We ran RPBE//rev-vdW-DF2 on CH2NC on the (0001) surface of ruthenium (remark: the same calculation in rev-vdW-DF2 missed its lab check) and found that its formation energy (against CH4(g), NH3(g) and H2(g)) is 3.49 eV.
We ran optB88-vdW//rev-vdW-DF2 on CHCHCHCHCCH on the (111) surface of molybdenum (remark: the same calculation in rev-vdW-DF2 missed its lab check) and found that its formation energy (against CH4(g) and H2(g)) is 4.78 eV.
We ran hybrid DFT (HSE06) on interstitial F in a-InGaZnO4 cooled at a rate of 270 K ps⁻¹ (at a site where it rests at charge -1 as a fluoride ion, with F bonded to Ga at 2.06 Å, In at 2.21 Å, Fermi level at the conduction band minimum, against ½F2) (remark: a learned potential made the glass; not checked against measurements; one site in one model; includes a lasting rearrangement of the glass) and found that its formation energy (charge -1) is -2.98 eV.